At the HSE06 level, C on Te's site in BiSbTe3 in P2/m (an ordered alloy, on the 1a site with 4 Sb + 2 Bi neighbours at a mean 3.21 Å) (remark: a further charge may be stable; this method missed its lab check) shows a maximum stable charge state of 0.00 e and a lowest stable net charge of -2 e.
According to HSE06, In on Cd's site in zinc-blende CdTe in F-43m (remark: this method missed its lab check) has a maximum stable charge state of 1 e and a lowest stable net charge of 0.00 e.
According to DD-RSH-CAM, Ca substituting for Zr (Ca<sub>Zr</sub>) in zircon-type ZrSiO<sub>4</sub> (remark: a further charge may be stable) has a maximum stable charge state of 0.00 e and a lowest stable net charge of -2 e.
At the DD-RSH-CAM level, Mo at an interstitial site (Mo<sub>i</sub>) in ordered ZnSe<sub>0.25</sub>S<sub>0.75</sub> in P-43m (ordered alloy) (remark: a lower state may be missing; this method missed its lab check) shows a maximum stable charge state of 3 e.